First-principles data

compound	system	method	remark	result
a-SiO2 (4.1 OH/nm²)	HfCl4 adsorbed on a full inhibitor layer of phenol (bound by phenol + OH* → C6H5O* + H2O; 4.1 per nm²), slab cell with a surface area of 1.45 nm²	transition-state theory on HSE06-D3(BJ)//r²SCAN+rVV10	not checked against measurements; one patch of a glass that a learned potential made; the slab has a lower form; with estimated vibrations	Arrhenius activation energy of molecular desorption (250 °C) 0.57 eV; log10 of the rate constant of molecular desorption in s⁻¹ (150 °C) 9.7; log10 of the rate constant of molecular desorption in s⁻¹ (250 °C) 11.0; log10 of the rate constant of molecular desorption in s⁻¹ (350 °C) 11.8
bare cobalt(0001)	H2O adsorbed on a full inhibitor layer of 3-hexyne (bound by hexyne → C6H9* + ½ H2; 3.4 per nm²), slab cell with a surface area of 1.47 nm²	transition-state theory on rev-vdW-DF2//r²SCAN+rVV10	r2SCAN+rVV10 missed its lab check on layers' densities and losses	Arrhenius activation energy of molecular desorption (250 °C) 0.08 eV; log10 of the rate constant of molecular desorption in s⁻¹ (150 °C) 12.6; log10 of the rate constant of molecular desorption in s⁻¹ (250 °C) 12.8; log10 of the rate constant of molecular desorption in s⁻¹ (350 °C) 12.9; log10 of the rate constant of molecular desorption in s⁻¹ (450 °C) 12.9
hydroxylated wurtzite ZnO(0001) (5.6 bridging OH/nm²)	MoF6 adsorbed, slab cell with a surface area of 1.08 nm²	transition-state theory on rev-vdW-DF2//r²SCAN+rVV10	not checked against measurements; includes a rearrangement of the surface; the polar slab has an unscreened field	Arrhenius activation energy of molecular desorption (250 °C) 2.70 eV; log10 of the rate constant of molecular desorption in s⁻¹ (150 °C) -14.7; log10 of the rate constant of molecular desorption in s⁻¹ (250 °C) -8.6; log10 of the rate constant of molecular desorption in s⁻¹ (350 °C) -4.4; log10 of the rate constant of molecular desorption in s⁻¹ (450 °C) -1.4
bare copper(111)	triethylaluminium adsorbed on a full inhibitor layer of aniline (bound by aniline → C6H6N* + ½ H2; 5.4 per nm²), less one molecule per cell,, slab cell with a surface area of 1.48 nm²	transition-state theory on rev-vdW-DF2//r²SCAN+rVV10	not checked against measurements; with estimated vibrations	Arrhenius activation energy of molecular desorption (250 °C) 0.52 eV; log10 of the rate constant of molecular desorption in s⁻¹ (150 °C) 11.3; log10 of the rate constant of molecular desorption in s⁻¹ (250 °C) 12.5
a-InGaZnO4 (6.9 OH/nm²)	bis(ethylcyclopentadienyl)ruthenium adsorbed on a full inhibitor layer of aniline (bound by aniline + OH* → C6H6N* + H2O; 4.3 per nm²), less one molecule per cell,, slab cell with a surface area of 1.16 nm²	transition-state theory on HSE06-D3(BJ)//r²SCAN+rVV10	not checked against measurements; crowded by its periodic images; one patch of a glass that a learned potential made; the slab has a lower form; with estimated vibrations	Arrhenius activation energy of molecular desorption (250 °C) 0.84 eV; log10 of the rate constant of molecular desorption in s⁻¹ (150 °C) 8.2; log10 of the rate constant of molecular desorption in s⁻¹ (250 °C) 10.2; log10 of the rate constant of molecular desorption in s⁻¹ (350 °C) 11.4
amorphous Si3N4 with 4.3 NH2 and 4.3 NH per nm²	Mo(C6H6)2 adsorbed on a full inhibitor layer of acetylacetone (enol) (bound by Hacac + NH2* → C5H7O2* + NH3; 3.4 per nm²), less one molecule per cell,, 1.16 nm² cell	transition-state theory on HSE06-D3(BJ)//r²SCAN+rVV10	not checked against measurements; a structure isn't fully relaxed; one patch of a glass that a learned potential made; the slab has a lower form; with estimated vibrations	Arrhenius activation energy of molecular desorption (250 °C) 0.61 eV; log10 of the rate constant of molecular desorption in s⁻¹ (150 °C) 9.2; log10 of the rate constant of molecular desorption in s⁻¹ (250 °C) 10.6; log10 of the rate constant of molecular desorption in s⁻¹ (350 °C) 11.5
hydroxylated m-ZrO2(-111) with 4.5 bridging OH/nm²	(1,3-cyclohexadiene)(p-cymene)ruthenium adsorbed, slab cell with a surface area of 1.33 nm²	transition-state theory on HSE06-D3(BJ)//r²SCAN+rVV10	not checked against measurements	Arrhenius activation energy of molecular desorption (250 °C) 1.36 eV; log10 of the rate constant of molecular desorption in s⁻¹ (150 °C) 2.6; log10 of the rate constant of molecular desorption in s⁻¹ (250 °C) 5.7; log10 of the rate constant of molecular desorption in s⁻¹ (350 °C) 7.8; log10 of the rate constant of molecular desorption in s⁻¹ (450 °C) 9.2
amine-functionalized monoclinic HfO2(001) bearing 3.8 bridging NH2 and 3.8 bridging OH groups per square nanometer	HfCl4 adsorbed on a full inhibitor layer of aniline (bound by aniline + NH2* → C6H6N* + NH3; 3.8 per nm²), less one molecule per cell,, slab cell with a surface area of 1.06 nm²	transition-state theory on HSE06-D3(BJ)//r²SCAN+rVV10	not checked against measurements; the slab has a lower form; with estimated vibrations	Arrhenius activation energy of molecular desorption (250 °C) 2.25 eV; log10 of the rate constant of molecular desorption in s⁻¹ (150 °C) -8.5; log10 of the rate constant of molecular desorption in s⁻¹ (250 °C) -3.4; log10 of the rate constant of molecular desorption in s⁻¹ (350 °C) 0.1
OH/H-terminated Si0.5Ge0.5(100) (Si-OH and Ge-H on every dimer, alternating from side to side along the row)	HfCl4 adsorbed, slab cell with a surface area of 1.22 nm²	transition-state theory on HSE06-D3(BJ)//r²SCAN+rVV10	not checked against measurements; one random arrangement of the alloy	Arrhenius activation energy of molecular desorption (250 °C) 1.25 eV; log10 of the rate constant of molecular desorption in s⁻¹ (150 °C) 2.2; log10 of the rate constant of molecular desorption in s⁻¹ (250 °C) 5.1; log10 of the rate constant of molecular desorption in s⁻¹ (350 °C) 7.0; log10 of the rate constant of molecular desorption in s⁻¹ (450 °C) 8.4
bare NiSi(010) slab cut from the Pnma cell with b as its shortest edge	(cyclopentadienyl)tris(dimethylamido)hafnium adsorbed, slab cell with a surface area of 1.13 nm²	transition-state theory on r²SCAN+rVV10	not checked against measurements; the slab has a lower form	Arrhenius activation energy of molecular desorption (250 °C) 2.20 eV; log10 of the prefactor of molecular desorption in s⁻¹ (250 °C) 22.1; log10 of the rate constant of molecular desorption in s⁻¹ (150 °C) -4.2; log10 of the rate constant of molecular desorption in s⁻¹ (250 °C) 0.8; log10 of the rate constant of molecular desorption in s⁻¹ (350 °C) 4.2; log10 of the rate constant of molecular desorption in s⁻¹ (450 °C) 6.7
a-Al2O3 (7.2 OH/nm²)	bis(acetylacetonato)dioxomolybdenum adsorbed on a full inhibitor layer of bis(dimethylamino)dimethylsilane (bound by SiMe2(NMe2)2 + H* → SiC4H12N* + C2H7N; 1.8 per nm²), slab cell with a surface area of 1.11 nm²	transition-state theory on optB88-vdW//r²SCAN+rVV10	not checked against measurements; crowded by its periodic images; one patch of a glass that a learned potential made; the slab has a lower form; with estimated vibrations	Arrhenius activation energy of molecular desorption (250 °C) 0.92 eV; log10 of the rate constant of molecular desorption in s⁻¹ (150 °C) 7.6; log10 of the rate constant of molecular desorption in s⁻¹ (250 °C) 9.7; log10 of the rate constant of molecular desorption in s⁻¹ (350 °C) 11.1
bare W(110)	dichlorobis(cyclopentadienyl)hafnium adsorbed on a full inhibitor layer of aniline (bound by aniline → C6H6N* + ½ H2; 2.7 per nm²), 1.48 nm² cell	transition-state theory on optB88-vdW//r²SCAN+rVV10	not checked against measurements; with estimated vibrations	Arrhenius activation energy of molecular desorption (250 °C) 0.91 eV; log10 of the rate constant of molecular desorption in s⁻¹ (150 °C) 6.8; log10 of the rate constant of molecular desorption in s⁻¹ (250 °C) 8.9; log10 of the rate constant of molecular desorption in s⁻¹ (350 °C) 10.3
TiN(100) (clean surface)	MoCl5 adsorbed on a full inhibitor layer of acetone (bound by acetone → C3H5O* + ½ H2; 3.4 per nm²), less one molecule per cell,, slab cell with a surface area of 1.78 nm²	transition-state theory on r²SCAN+rVV10	not checked against measurements; with estimated vibrations	Arrhenius activation energy of molecular desorption (400 °C) 4.24 eV; log10 of the prefactor of molecular desorption in s⁻¹ (400 °C) 19.3; log10 of the rate constant of molecular desorption in s⁻¹ (250 °C) -21.6; log10 of the rate constant of molecular desorption in s⁻¹ (400 °C) -12.4; log10 of the rate constant of molecular desorption in s⁻¹ (550 °C) -6.7
bare ruthenium(10-10)	bis(ethylcyclopentadienyl)ruthenium adsorbed on a full inhibitor layer of (dimethylamino)trimethylsilane (bound by SiMe3(NMe2) → SiC5H14N* + ½ H2; 2.2 per nm²), slab cell with a surface area of 0.92 nm²	transition-state theory on r²SCAN+rVV10	not checked against measurements; its electronic state is in doubt; r2SCAN+rVV10's magnetism here may be an artefact; with estimated vibrations	Arrhenius activation energy of molecular desorption (250 °C) 0.98 eV; log10 of the prefactor of molecular desorption in s⁻¹ (250 °C) 18.2; log10 of the rate constant of molecular desorption in s⁻¹ (150 °C) 6.5; log10 of the rate constant of molecular desorption in s⁻¹ (250 °C) 8.8; log10 of the rate constant of molecular desorption in s⁻¹ (350 °C) 10.3
silicon (100)-(2×1) surface in which every dimer carries one NH2 group and one hydrogen atom (NH2 always on the same side of the row)	(cyclopentadienyl)tris(dimethylamido)hafnium adsorbed, slab cell with a surface area of 1.18 nm²	transition-state theory on HSE06-D3(BJ)//r²SCAN+rVV10	not checked against measurements	Arrhenius activation energy of molecular desorption (250 °C) 0.71 eV; log10 of the rate constant of molecular desorption in s⁻¹ (150 °C) 10.8; log10 of the rate constant of molecular desorption in s⁻¹ (250 °C) 12.5
H-terminated Ge(100)-(2×1), one H per surface dimer atom	bis(ethylcyclopentadienyl)ruthenium adsorbed, slab cell with a surface area of 1.28 nm²	transition-state theory on rev-vdW-DF2//r²SCAN+rVV10	not checked against measurements	Arrhenius activation energy of molecular desorption (250 °C) 0.51 eV; log10 of the rate constant of molecular desorption in s⁻¹ (150 °C) 11.2; log10 of the rate constant of molecular desorption in s⁻¹ (250 °C) 12.4
AlN(0001), with NH2 on three in four of the top Al atoms and NH3 on the rest, carrying the product of Mo(MeCp)(CO)2(NO) → Mo(MeCp)(CO)(NO)* + CO	H2 adsorbed, slab cell with a surface area of 1.00 nm²	transition-state theory on ωB97M-V//r²SCAN+rVV10	not checked against measurements; the polar slab has an unscreened field	Arrhenius activation energy of molecular desorption (250 °C) 0.03 eV; log10 of the rate constant of molecular desorption in s⁻¹ (150 °C) 12.1; log10 of the rate constant of molecular desorption in s⁻¹ (250 °C) 12.1; log10 of the rate constant of molecular desorption in s⁻¹ (350 °C) 12.2; log10 of the rate constant of molecular desorption in s⁻¹ (450 °C) 12.2
clean TiSi2(001) with the C54 structure	tricarbonyl(trimethylenemethane)ruthenium adsorbed on a full inhibitor layer of bis(dimethylamino)dimethylsilane (bound by SiMe2(NMe2)2 → SiC4H12N* + C2H6N*; 1.3 per nm²), slab cell with a surface area of 1.57 nm²	transition-state theory on rev-vdW-DF2//r²SCAN+rVV10	not checked against measurements; the adsorbed molecule has taken so much charge that it has all but reacted; the slab has a lower form; with estimated vibrations	Arrhenius activation energy of molecular desorption (250 °C) 1.35 eV; log10 of the rate constant of molecular desorption in s⁻¹ (150 °C) 3.1; log10 of the rate constant of molecular desorption in s⁻¹ (250 °C) 6.2; log10 of the rate constant of molecular desorption in s⁻¹ (350 °C) 8.3
GaN(0001), with OH on three in four of the top Ga atoms and H2O on the rest	HfCl4 adsorbed, 1.05 nm² cell	transition-state theory on rev-vdW-DF2//r²SCAN+rVV10	not checked against measurements; includes a surface proton's move; the polar slab has an unscreened field; the slab has a lower form	Arrhenius activation energy of molecular desorption (250 °C) 1.60 eV; log10 of the rate constant of molecular desorption in s⁻¹ (150 °C) -0.3; log10 of the rate constant of molecular desorption in s⁻¹ (250 °C) 3.4; log10 of the rate constant of molecular desorption in s⁻¹ (350 °C) 5.9; log10 of the rate constant of molecular desorption in s⁻¹ (450 °C) 7.6
a-WO3 with 4.1 OH/nm² (W native oxide model)	MoO2Cl2 adsorbed on a full inhibitor layer of trimethoxy(propyl)silane (bound by Si(nPr)(OMe)3 + H* → SiC5H13O2* + CH4O; 2.0 per nm²), slab cell with a surface area of 1.46 nm²	transition-state theory on optB88-vdW//r²SCAN+rVV10	not checked against measurements; one patch of a glass that a learned potential made; with estimated vibrations	Arrhenius activation energy of molecular desorption (400 °C) 0.71 eV; log10 of the rate constant of molecular desorption in s⁻¹ (250 °C) 11.0; log10 of the rate constant of molecular desorption in s⁻¹ (400 °C) 12.5
bare WC(0001), W termination	(cyclopentadienyl)tris(dimethylamido)hafnium adsorbed, slab cell with a surface area of 0.88 nm²	transition-state theory on optB88-vdW//r²SCAN+rVV10	not checked against measurements	Arrhenius activation energy of molecular desorption (250 °C) 3.14 eV; log10 of the rate constant of molecular desorption in s⁻¹ (150 °C) -13.1; log10 of the rate constant of molecular desorption in s⁻¹ (250 °C) -6.0; log10 of the rate constant of molecular desorption in s⁻¹ (350 °C) -1.1; log10 of the rate constant of molecular desorption in s⁻¹ (450 °C) 2.4
clean c-TaN(100), distorted	MoO2Cl2 adsorbed on a full inhibitor layer of bis(dimethylamino)dimethylsilane (bound by SiMe2(NMe2)2 → SiC4H12N* + C2H6N*; 1.3 per nm²), less one molecule per cell,, slab cell with a surface area of 1.54 nm²	transition-state theory on r²SCAN+rVV10	not checked against measurements; its electronic state is in doubt; the ideal slab's distortion is peculiar to this cell; with estimated vibrations	Arrhenius activation energy of molecular desorption (400 °C) 6.71 eV; log10 of the prefactor of molecular desorption in s⁻¹ (400 °C) 19.8; log10 of the rate constant of molecular desorption in s⁻¹ (250 °C) -44.9; log10 of the rate constant of molecular desorption in s⁻¹ (400 °C) -30.5; log10 of the rate constant of molecular desorption in s⁻¹ (550 °C) -21.3
bare tetragonal W2N(001), β-Mo2N-type	HfCl4 adsorbed on a full inhibitor layer of (dimethylamino)trimethylsilane (bound by SiMe3(NMe2) → SiC5H14N* + ½ H2; 2.0 per nm²), less one molecule per cell,, slab cell with a surface area of 1.46 nm²	transition-state theory on r²SCAN+rVV10	not checked against measurements; its electronic state is in doubt; the slab has a lower form; with estimated vibrations	Arrhenius activation energy of molecular desorption (250 °C) 3.70 eV; log10 of the prefactor of molecular desorption in s⁻¹ (250 °C) 18.6; log10 of the rate constant of molecular desorption in s⁻¹ (150 °C) -25.5; log10 of the rate constant of molecular desorption in s⁻¹ (250 °C) -17.1; log10 of the rate constant of molecular desorption in s⁻¹ (350 °C) -11.3
hydroxylated rutile SnO2(110), with 4.7 terminal OH and 4.7 bridging OH per nm²	tetrakis(dimethylamido)hafnium adsorbed on a full inhibitor layer of (dimethylamino)trimethylsilane (bound by SiMe3(NMe2) + H* → SiC3H9* + C2H7N; 2.3 per nm²), less one molecule per cell,, slab cell with a surface area of 1.29 nm²	transition-state theory on r²SCAN+rVV10	not checked against measurements; sensitive to the slab's thickness; with estimated vibrations	Arrhenius activation energy of molecular desorption (250 °C) 0.98 eV; log10 of the prefactor of molecular desorption in s⁻¹ (250 °C) 19.1; log10 of the rate constant of molecular desorption in s⁻¹ (150 °C) 7.4; log10 of the rate constant of molecular desorption in s⁻¹ (250 °C) 9.6; log10 of the rate constant of molecular desorption in s⁻¹ (350 °C) 11.1